| Compound | Symmetry | Method | Result | experiment |
|---|---|---|---|---|
| C10H15ClN4O2S | P-1 | r2SCAN+rVV10 shifted to the HSE06 gap | threshold energy for direct absorption of 1 per micrometer 2.78 eV; computed blueshift of the absorption onset from the bandgap 0.05 eV; threshold energy for direct absorption of 10 per micrometer 3.13 eV; absorption coefficient at 589 nm from direct transitions 0.00 per μm; theoretical maximum power conversion efficiency of a 0.5 μm thick solar cell from direct absorption 7.1 % | - |
| orthorhombic RhCo2YSi2 | Imma | r2SCAN | Y 4d PDOS per atom integrated over occupied states 2.1; mean energy of the filled yttrium 4d states measured from the Fermi level -2.74 eV; Co 3d PDOS per atom integrated over occupied states 8.0; mean energy of the filled cobalt 3d states measured from the Fermi level -1.86 eV; Rh 4d PDOS per atom integrated over occupied states 8.4; mean energy of the filled rhodium 4d states measured from the Fermi level -3.15 eV | - |
| YPd2In3 | Immm | r2SCAN | electric field gradient (EFG) Vzz at yttrium nuclei 7.41 ×10²¹ V/m²; Y quadrupolar asymmetry parameter ηQ 0.13 | - |
| Ca2NpTcN5 | Cmc21 | r2SCAN | m*_DOS (electrons) 5.4 m_0; effective DOS Nc (T = 300 K) 3.1e+20 cm^-3; separation between the lowest conduction band and the next one of the same spin 0.00 eV; effective mass of holes 2.3 m_0; hole DOS effective mass 4.2 m_0; effective DOS Nv (T = 300 K) 2.2e+20 cm^-3 | - |
| tetragonal Ag6BaSb2 | P4/mmm | r2SCAN | PDOS(EF) of barium 5d orbitals per eV per atom of Ba 0.21; PDOS(EF) of silver 4d orbitals per eV per atom of Ag 0.040; PDOS(EF) of antimony 5s orbitals per eV per atom of Sb 0.025; PDOS(EF) of antimony 5p orbitals per eV per atom of Sb 0.44 | - |
| monoclinic La3PTe2 | C2/c | r2SCAN+rVV10 | wavelength of the dip in R(λ) 730 nm; reflectivity at the dip wavelength 9 % | - |
| tetragonal CuPt5Mg2 | I4/mmm | r2SCAN | volume per atom 14.8 Å3/atom | - |
| hexagonal Pt3Pd2Y | P6/mmm | r2SCAN | nearest-neighbour Pt–Pt distance 2.64 Å; closest Pd–Pt contact distance 2.70 Å; closest Y–Pd contact distance 3.05 Å | - |
| CuIn2S4 | Fd-3m | r2SCAN | electric field gradient (EFG) Vzz at copper nuclei 0.00 ×10²¹ V/m²; electric field gradient (EFG) Vzz at indium nuclei 0.35 ×10²¹ V/m²; In quadrupolar asymmetry parameter ηQ 0.00; absolute value of eQV_zz/h at the indium nucleus 6.54 MHz; maximum indium nuclear quadrupole resonance (NQR) frequency 1.09 MHz; electric field gradient (EFG) Vzz at sulfur nuclei 2.30 ×10²¹ V/m² | - |
| rhombohedral Al2Mg3Se6 | R3 | r2SCAN+rVV10 | C11 56.6 GPa; C12 24.7 GPa; C13 25.0 GPa; C33 78.5 GPa; C44 15.9 GPa; C14 -0.1 GPa | - |
| monoclinic Ga2Se3 | C2/m | HSE06 | computed smallest direct band-gap energy Eg,dir 2.02 eV; computed band gap in the presence of spin-orbit coupling 1.96 eV | Ga2Se3 (phase not stated): band gap = 1.98 eV; Ga2Se3 (α, sphalerite, F-43m): smallest direct gap = 2.1 eV |
| orthorhombic RhLiGeO4 | Imma | r2SCAN | shear modulus G 82.0 GPa; modulus of elasticity in tension 208 GPa; Poisson's ratio ν 0.27; calculated density 5.63 g/cm³; modulus of hydrostatic compression 147 GPa; A^U 0.41 | RhLiGeO4 (spinel): density = 5.55 g/cm³ (X-ray density) |